According to optB88-vdW, SnCdS2 (Pm) (in the SnGeS2 lattice) has a theoretical smallest direct gap of 0.921 eV.